crystal & space group & method & result \\
\hline
In2ThBr6 & C2/c & r2SCAN+rVV10 & hole mass 13° off [101] 2.0 m₀; hole effective mass along b 2.9 m₀; hole mass 15° off [10$\bar{1}$] 4.3 m₀ \\
monoclinic ZnAu$_2$F$_8$ & C2/m & r2SCAN+rVV10 & effective mass of holes at 3° to the c-axis 1.3 m₀; m$_h$ at 3° to the (100) plane normal 16 m₀; hole effective mass along b 18 m₀ \\
rhombohedral SrMg$_3$Cl$_8$ & R$\bar{3}$m & r2SCAN+rVV10 & hole eff. mass (ab plane) 2.3 m₀; effective hole mass along the crystallographic c axis 5.9 m₀ \\
monoclinic Sr$_2$LaOsO$_6$ & P2$_1$/c & DFT-r2SCAN & hole effective mass along b 2.0 m₀; hole mass along the a-axis 2.8 m₀ \\
RbNpCl4 & C2/c & r2SCAN+rVV10 & effective hole mass along the crystallographic c axis 0.31 m₀ \\
monoclinic Ba$_2$Ce$_3$O$_8$ & C2/m & DFT-r2SCAN & hole effective mass along b 5.5 m₀; hole mass 10° off [10$\bar{1}$] 6.3 m₀; hole effective mass at 30° from the normal to the ab plane 10 m₀ \\
monoclinic RbCdVBr$_6$ & C2 & r2SCAN+U+rVV10 & hole effective mass along b 8.8 m₀; hole effective mass at 5° from the a axis 23 m₀ \\
monoclinic C$_3$H$_5$N$_5$O$_2$ & C2/c & r2SCAN+rVV10 & hole mass along the a-axis 9.8 m₀; hole effective mass along b 11 m₀ \\
triclinic C$_9$H$_{11}$NO$_3$S & P$\bar{1}$ & r2SCAN+rVV10 & hole effective mass at 12° from the a axis 4.4 m₀; effective mass of holes at 4° to the c-axis 12 m₀ \\
orthorhombic Ca$_2$PbSe$_3$ & Immm & r2SCAN+rVV10 & hole effective mass along b 0.15 m₀; effective hole mass along the crystallographic c axis 1.6 m₀; hole mass along the a-axis 5.1 m₀ \\
tetragonal Pr$_2$Fe$_2$O$_3$Se$_2$ & I4/mmm & DFT-r2SCAN & hole eff. mass (ab plane) 3.9 m₀ \\
CsNaPtF6 & P312 & DFT-r2SCAN & hole eff. mass (ab plane) 22 m₀; effective hole mass along the crystallographic c axis 46 m₀ \\
orthorhombic C$_{12}$H$_6$N$_2$O$_4$Pb & Pmn2$_1$ & r2SCAN+rVV10 & hole mass along the a-axis 1.5 m₀; effective hole mass along the crystallographic c axis 2.7 m₀; hole effective mass along b 3.0 m₀ \\
tetragonal KLi$_2$AsSe$_4$ & I$\bar{4}$2m & r2SCAN+rVV10 & hole eff. mass (ab plane) 1.6 m₀; effective hole mass along the crystallographic c axis 1.5 m₀ \\
tetragonal CsAtF & I4/mmm & r2SCAN+rVV10 & hole eff. mass (ab plane) 0.72 m₀ \\
orthorhombic Cs$_2$AlBS$_4$ & Fddd & r2SCAN+rVV10 & hole mass along the a-axis 1.0 m₀; hole effective mass along b 1.8 m₀; effective hole mass along the crystallographic c axis 21 m₀ \\